Computed values

In2S3 (P-3m1, trigonal) was studied in r2SCAN (remark: or more), where its hole mass in the heaviest direction equals 50 mₑ.

MoO3 (R3m, rhombohedral) was studied in r²SCAN+D4, where its energy of formation equals -2.07 eV per atom. Experimentally, MoO3 (orthorhombic, Pnma) has a formation enthalpy of -745 kJ/mol (298 K).